Crystal; Space group; System; Method; Remark; Result
ThOsH6; R-3m; pressurized to 2 GPa; r²SCAN; -; "lowest optical phonon at the zone centre (negative if imaginary) 68.63 cm⁻¹; mean electronic relative permittivity 8.268; long-wavelength refractive index (mean over directions) 2.875; birefringence (extraordinary less ordinary index) 0.080"
Zr2TiFe3; R-3m; -; r²SCAN; doubtful; volume 15.8 Å³/atom